Calculated properties

r2SCAN predicts that CdCu2O4Si (Pc, No. 7) has a bulk modulus K of 99 GPa.